First-principles data

According to DFT (PBEsol), the (110) facet of aluminium monoxycarbide in I-42d (7.8-Å-thick slab) has an ionization potential of 5.0 eV.